When one impact of a neutral 15 eV Ar atom on bare MgO(100) slab (incident along the normal, on a line that passes 1.09 Å from O at the top and 1.11 Å from Mg at the top, slab at 0 K, at the moment of the greatest force on the projectile) is calculated with PBEsol on r2SCAN geometries (remark: not checked against measurements; one trajectory, not a mean), the potential energy (relative to the slab at rest and the projectile far away) is 7.34 eV.
When one impact of a neutral 25 eV Ar atom on amorphous SiO$_{2}$ with 4.1 nm⁻² Si-CH$_{3}$ (incident along the normal, on a line that passes 0.98 Å from H 1.2 Å above the top and 1.54 Å from H 1.4 Å above the top, slab at 0 K, at the moment of the greatest force on the projectile) is calculated with r²SCAN (remark: not checked against measurements; one trajectory, not a mean; a learned potential made the glass), the potential energy (relative to the slab at rest and the projectile far away) is 10.72 eV.
When one impact of a neutral 5 eV Cl atom on free sheet of graphene (incident along the normal, aimed at a point 0.1 Å from the highest C atom, on a line that passes 0.10 Å from C at the top and 1.36 Å from C at the top, slab at 0 K, at the moment of the greatest force on the projectile) is calculated with PBEsol on r2SCAN geometries (remark: not checked against measurements; one trajectory, not a mean), the potential energy (relative to the slab at rest and the projectile far away) is 2.34 eV.
We ran r²SCAN on one impact of a neutral 5 eV H atom on Si(100)-(2×1) surface with all dimers doubly occupied by Cl (one per dimer atom) (incident along the normal, aimed at a point 0.1 Å from the highest Si atom, on a line that passes 0.75 Å from Cl 1.9 Å above the top and 0.10 Å from Si at the top, slab at 0 K, at the moment of the greatest force on the projectile) (remark: not checked against measurements; one trajectory, not a mean) and found that its potential energy (relative to the slab at rest and the projectile far away) is 3.98 eV.
When one impact of a neutral 25 eV He atom on rearranged form of amorphous Si3N4 with NH2 and NH (incident along the normal, aimed at a point 0.1 Å from the highest Si atom, on a line that passes 0.60 Å from H 0.7 Å above the top and 0.66 Å from N at the top, slab at 0 K, at the moment of the greatest force on the projectile) is calculated with r²SCAN (remark: not checked against measurements; one trajectory, not a mean; a learned potential made the glass), the potential energy (relative to the slab at rest and the projectile far away) is 10.70 eV.
We ran r²SCAN on one impact of a neutral 50 eV Ar atom on uncovered Cu(111) substrate (incident at 55° from the normal, on a line that passes 1.03 Å from Cu at the top and 1.82 Å from Cu at the top, slab at 0 K, at the moment of the greatest force on the projectile) (remark: not checked against measurements; one trajectory, not a mean) and found that its potential energy (relative to the slab at rest and the projectile far away) is 13.63 eV.
We ran PBEsol on r2SCAN geometries on one impact of a neutral 50 eV Xe atom on bare monoclinic HfO2(-111) (incident along the normal, on a line that passes 0.80 Å from O 1.2 Å below the top and 1.59 Å from Hf 1.2 Å below the top, slab at 0 K, at the moment of the greatest force on the projectile) (remark: not checked against measurements; one trajectory, not a mean) and found that its potential energy (relative to the slab at rest and the projectile far away) is 18.16 eV.
When one impact of a neutral 25 eV H atom on free monolayer of h-BN (incident along the normal, aimed at a point 0.1 Å from the highest B atom, on a line that passes 0.10 Å from B at the top and 1.38 Å from N at the top, slab at 0 K, at the moment of the greatest force on the projectile) is calculated with PBEsol on r2SCAN geometries (remark: not checked against measurements; one trajectory, not a mean), the potential energy (relative to the slab at rest and the projectile far away) is 22.48 eV.
We ran RPBE on r2SCAN geometries on one impact of a neutral 25 eV Kr atom on bare TiN(100) slab (incident along the normal, aimed at a point 0.1 Å from the highest Ti atom, on a line that passes 0.10 Å from Ti 0.2 Å below the top and 0.10 Å from N 2.2 Å below the top, slab at 0 K, at the moment of the greatest force on the projectile) (remark: not checked against measurements; one trajectory, not a mean) and found that its potential energy (relative to the slab at rest and the projectile far away) is 12.53 eV.
We ran RPBE on r2SCAN geometries on one impact of a neutral 25 eV H atom on uncovered Ru(0001) substrate (incident along the normal, on a line that passes 0.77 Å from Ru at the top and 1.30 Å from Ru 2.0 Å below the top, slab at 0 K, at the moment of the greatest force on the projectile) (remark: not checked against measurements; one trajectory, not a mean; leaves out the loss to the electrons, which may be larger) and found that its potential energy (relative to the slab at rest and the projectile far away) is 18.79 eV.
We ran r2SCAN+rVV10 on r2SCAN geometries on one impact of a neutral 15 eV Ar atom on dimerized Si$_{0.5}$Ge$_{0.5}$(100) (2×1) with one Cl adsorbed on every dimer atom (incident along the normal, aimed at a point 0.1 Å from the middle of the widest gap between the top atoms, on a line that passes 1.85 Å from Ge 1.2 Å below the top and 0.23 Å from Ge 2.5 Å below the top, slab at 0 K, at the moment of the greatest force on the projectile) (remark: not checked against measurements; one trajectory, not a mean) and found that its potential energy (relative to the slab at rest and the projectile far away) is 10.96 eV.
When one impact of a neutral 35 eV Ar atom on unpassivated a-Al$_{2}$O$_{3}$ (incident along the normal, aimed at a point 0.1 Å from the highest Al atom, on a line that passes 0.10 Å from Al 0.5 Å below the top and 1.69 Å from O at the top, slab at 0 K, at the moment of the greatest force on the projectile) is calculated with r²SCAN (remark: not checked against measurements; one trajectory, not a mean; a learned potential made the glass), the potential energy (relative to the slab at rest and the projectile far away) is 17.67 eV.
When one impact of a neutral 25 eV Ar atom on Ge(100)-(2×1) surface with all dimers doubly occupied by Cl (one per dimer atom) (incident along the normal, on a line that passes 0.71 Å from Ge 2.6 Å below the top and 1.29 Å from Ge 4.0 Å below the top, slab at 0 K, at the moment of the greatest force on the projectile) is calculated with r2SCAN+rVV10 on r2SCAN geometries (remark: not checked against measurements; one trajectory, not a mean), the potential energy (relative to the slab at rest and the projectile far away) is 17.43 eV.
We ran PBEsol on r2SCAN geometries on one impact of a neutral 75 eV Ar atom on uncovered W(110) substrate (incident along the normal, aimed at a point 0.1 Å from the highest W atom, on a line that passes 0.10 Å from W at the top and 1.48 Å from W 2.1 Å below the top, slab at 0 K, at the moment of the greatest force on the projectile) (remark: not checked against measurements; one trajectory, not a mean) and found that its potential energy (relative to the slab at rest and the projectile far away) is 61.63 eV.
When one impact of a neutral 25 eV Ar atom on GaN(0001) with three Cl for every four top Ga atoms (incident along the normal, aimed at a point 0.1 Å from the middle of the widest gap between the top atoms, on a line that passes 0.89 Å from Ga 0.1 Å below the top and 0.96 Å from N 0.7 Å below the top, slab at 0 K, at the moment of the greatest force on the projectile) is calculated with PBEsol on r2SCAN geometries (remark: not checked against measurements; one trajectory, not a mean), the potential energy (relative to the slab at rest and the projectile far away) is 11.69 eV.
We ran RPBE on r2SCAN geometries on one impact of a neutral 50 eV Ar atom on bare Mo(110) (incident at 75° from the normal, on a line that passes 1.83 Å from Mo at the top and 1.43 Å from Mo at the top, slab at 0 K, at the moment of the greatest force on the projectile) (remark: not checked against measurements; one trajectory, not a mean) and found that its potential energy (relative to the slab at rest and the projectile far away) is 4.32 eV.